According to optB88-vdW, beta-ZrNI has a hole conductivity effective mass (directional harmonic mean) of 0.706 m_e. At the PBE level, the (100) surface of Cu3Se2 (P-421m) (9.6 Å film) shows a work function Φ of 5.47 eV. At the r2SCAN level, ordered Cd$_{0.5}$Hg$_{0.5}$S$_{0.5}$Te$_{0.5}$ (P3m1) shows a cell volume per atom of 30.3 A^3/atom. At the HSE06@PBE level, the (100) surface of GaNbO4 (I-4m2) (5.7 Å film) shows an E$_{vac}$ − E$_{CBM}$ of 3.82 eV. At the PET-OMAD-S (machine-learned potential) level, Sc2 Y1 (R-3m) shows a cell volume per atom of 25.9 A^3/atom. At the Stillinger-Weber (force field) level, ordered ZnS$_{0.6}$Se$_{0.4}$ (R3m) shows a cell volume per atom of 21.0 A^3/atom. According to vdW-DF-cx, a (11-20) surface slab of Al1 Cu1 (~8 Å thick, outermost Al replaced by Sn) (remark: doubtful) has a D(E) averaged from about 0.2 eV below to about 0.2 eV above E$_{F}$ of 0.340 states/eV per atom. At the PBE level, the (100) surface of In3Ga2As4Sb (Imm2) (6.4 Å film) shows an E$_{vac}$ − E$_{CBM}$ of 4.30 eV. According to PBE, the (10-10) surface plane of Hf2 N3 Nb1 (P-3m1) (8.3 Å thin film) has a work function Φ of 3.99 eV. According to r2SCAN, the neutral V$_{\mathrm{N}}$ defect (site 3 of 8) in ordered In$_{0.375}$Al$_{0.625}$N (Pm) (32-site supercell) has an average nearest-neighbor outward relaxation at the defect site of 0.075 Å and a maximum host-atom displacement Δr$_{max}$ of 0.177 Å. According to r2SCAN, the neutral V$_{\mathrm{Zn}}$ defect in B2 AuZn (Pm-3m) (32-site supercell) has a D(E) averaged from about 0.4 eV below to about 0.4 eV above E$_{F}$ of 0.240 states/eV per atom. At the PBEsol level, a (001) surface slab of Fe1 Ni1 (~9 Å slab cut parallel to {10-10} of the hexagonal parent structure, with Mn occupying the outermost Fe sites) shows an avg. NN distance r$_{NN}$ of 2.439 Å, a separation of the outermost nuclei along the surface normal of 6.985 Å and a nearest-neighbour distance from a substitution site to the rest of the slab of 2.439 Å.